rhombohedral PtCu2CsCl8 (#148) was studied in r2SCAN+U+rVV10, where its mean Bader charge (Cs) equals 0.88 e, its mean Bader charge (Cu) equals 0.84 e, its mean Bader charge (Pt) equals 1.05 e and its mean Bader charge (Cl) equals -0.45 e.

Within r2SCAN, orthorhombic Sc2YP3 (#71) is found to have a mean Bader charge (Y) of 1.82 e, a mean Bader charge (Sc) of 1.73 e and a mean Bader charge (P) of -1.76 e.

PtCu3Au (C2/c) was studied in r2SCAN, where its mean Bader charge (Pt) equals -0.55 e, its mean Bader charge (Cu) equals 0.31 e and its mean Bader charge (Au) equals -0.37 e.

Within r2SCAN, hexagonal V5Si3B (#193) is found to have a mean Bader charge (V) of 0.94 e, a mean Bader charge (Si) of -1.16 e and a mean Bader charge (B) of -1.21 e.

monoclinic Fe2PbI8 (#12) was studied in r2SCAN+U+rVV10, where its mean Bader charge (Pb) equals 1.01 e, its mean Bader charge (Fe) equals 1.14 e and its mean Bader charge (I) equals -0.41 e.

Within r2SCAN, orthorhombic Zn3Y (#63) is found to have a mean Bader charge (Y) of 1.60 e and a mean Bader charge (Zn) of -0.53 e.

monoclinic SrCaSnP2O8 (#11) was studied in r2SCAN, where its mean Bader charge (Sr) equals 1.71 e, its mean Bader charge (Ca) equals 1.65 e, its mean Bader charge (Sn) equals 1.43 e, its mean Bader charge (P) equals 3.85 e and its mean Bader charge (O) equals -1.56 e.

Within r2SCAN+rVV10, rhombohedral S24AsI3 (#160) is found to have a mean Bader charge (As) of 0.55 e, a mean Bader charge (S) of 0.00 e and a mean Bader charge (I) of -0.16 e.

tetragonal Zn4CuZr5 (#123) was studied in r2SCAN, where its mean Bader charge (Zr) equals 1.12 e, its mean Bader charge (Cu) equals -1.21 e and its mean Bader charge (Zn) equals -1.10 e.

hexagonal Ce2RbSe3 (#194) was studied in r2SCAN+rVV10, where its mean Bader charge (Rb) equals 0.78 e, its mean Bader charge (Ce) equals 1.67 e and its mean Bader charge (Se) equals -1.37 e.

Within r2SCAN, monoclinic Pd8Mg2Sb (#12) is found to have a mean Bader charge (Mg) of 1.60 e, a mean Bader charge (Pd) of -0.48 e and a mean Bader charge (Sb) of 0.64 e.

rhombohedral MgPb3Cl8 (#166) was studied in r2SCAN+rVV10, where its mean Bader charge (Pb) equals 1.33 e, its mean Bader charge (Mg) equals 1.75 e and its mean Bader charge (Cl) equals -0.72 e.

Ba(OH)Cl (Pnma) was studied in r2SCAN, where its mean Bader charge (Ba) equals 1.63 e, its mean Bader charge (O) equals -1.34 e, its mean Bader charge (H) equals 0.53 e and its mean Bader charge (Cl) equals -0.81 e.

Within r2SCAN+rVV10, hexagonal aluminum monoselenide (#187) is found to have a mean Bader charge (Se) of -1.49 e.

Within r2SCAN, orthorhombic Ga2MgBa2 (#71) is found to have a mean Bader charge (Ba) of 1.12 e, a mean Bader charge (Mg) of 1.26 e and a mean Bader charge (Ga) of -1.75 e.

Pu2SnCl8 (C2/m) was studied in r2SCAN+rVV10, where its mean Bader charge (Pu) equals 2.06 e, its mean Bader charge (Sn) equals 1.36 e and its mean Bader charge (Cl) equals -0.68 e.